formula & symmetry & system & functional & remark & result \\
\hline
K₄Ag₂SbBi & Amm2 & - & GGA-PBEsol & - & calculated widest gap near the Fermi level 1.080 eV; calculated gap between filled and empty levels 1.080 eV \\
Sr2AlGeP & P21/m & (010) surface, 8.5 Å film & GGA-PBEsol & - & ionization energy 2.9 eV \\
Ca2Pt4ZnSn3 & P-4m2 & neutral Pt vacancy (site 2 of 3), 30-atom cell & GGA-PBEsol & - & density of states within about 0.4 eV of the Fermi level 0.473 states/eV per atom \\
W2S3Te & C2/m & sheet, 3 layers & HISS & - & calculated band gap 1.4 eV \\
CsNiI₃ & P6₃/mmc & (101̄0) surface, 6.8 Å film & LDA+U+SOC & not the ground state & net moment 0.4 μB/atom \\
Ge₃C & R3̄m & (112̄0) surface, 7.3 Å film & r2SCAN meta-GGA & - & work function 4.6 eV \\
Ca₅Au₂ & C2/c & (001) surface, 11.4 Å film & HSE06 hybrid DFT & doubtful: it includes the strain energy of another functional's geometry & surface energy 0.6 J/m2 \\
Ba₆Mg₂In & Fmmm & (100) surface, 6.1 Å film & GGA-PBEsol & - & surface energy 0.4 J/m2 \\
LaCoRhPt3 & Imma & - & GGA-PBEsol & not the ground state & Poisson's ratio (Hill average) 0.317; longitudinal speed of sound in a polycrystal 4.452 km/s; transverse speed of sound in a polycrystal 2.305 km/s; elastic Debye temperature 298.0 K \\
InGeTe₃ & P3̄1m & two-dimensional (2D) nanosheet, 4 layers & HSE12 & - & calculated smallest direct gap 1.382 eV \\
Pb₄SeTe₃ & Pmmm & neutral O interstitial defect (Oᵢ), 32-atom cell, from the pure elements & HSE06 hybrid DFT & doubtful: it includes the strain energy of another functional's geometry & defect formation energy -0.4 eV \\
titanium disilicide & C2/c & Ti-site Hf (Hf_Ti), 1 in 10 & GGA-PBEsol & - & density of states within about 0.4 eV of the Fermi level 0.283 states/eV per atom \\
AlBN₂ & P3m1 & B-site Si (Si_B), 1 in 9 & r2SCAN meta-GGA & - & net spin moment of the cell 0.999 μB; largest spin moment on one atom 0.095 μB \\
Cr₂WMoC₄ & Pmm2 & neutral Mo-on-W antisite (Mo_W), 32-atom cell, from the pure elements & HSE06 hybrid DFT & doubtful: it includes the strain energy of another functional's geometry & defect formation energy 0.0 eV \\
TlCO₂H & - & (001) surface slab, about 9 Å thick & optB88-vdW & - & calculated smallest direct gap 2.942 eV \\
ULa2O6 & P-3m1 & (11-20) surface, 5.9 Å film & MGGAC & - & ionization energy 5.8 eV \\